{"formula": "KSi2P3", "sg": "C2/c, #15", "xc": "PBEsol", "calculated band gap [eV]": 0.9}